RbAcMg₂S₄ in R3̄m, no. 166 / r2SCAN+rVV10 / volume: 28 A^3/atom